First-principles data

When the etch step (*Ge)(*GeH)(*Si)Si(OH) + H2O(g) + H2O(g) → (*Ge)(*GeH)Si(OH)2 + *SiH + H2O(g) (H2O breaking the Si-Si back bond, with a second H2O as the proton's relay) on Si0.5Ge0.5(100) with coadsorbed OH (on every dimer Si) and H (on every dimer Ge) in an alternating-side pattern along the row (scission of the 2.36 Å bond at the Si center initially coordinated by one O (1.66 Å), one Si (2.36 Å) and two Ge (2.40, 2.47 Å), 1.22 nm² cell) is calculated with r²SCAN+rVV10 (remark: one random arrangement of the alloy), the change in the cell's outward dipole (at the transition state, from the surface before the step) is 0.40 e Å and the change in the cell's outward dipole (after the step, with any gaseous product gone, from the surface before the step) is 0.11 e Å.
We ran r²SCAN+rVV10 on the etch step (*Si)SiH3 → *SiH + SiH2(g) (SiH2 leaving; once the site has reacted with 2 H2) on silicon (100) surface in the 2×1 reconstruction with one hydrogen atom at each end of every dimer (simulation cell of 1.18 nm²) (remark: may include the relief of strain in an etched pit) and found that its change in the cell's outward dipole (after the step, with any gaseous product gone, from the surface before the step) is 0.02 e Å.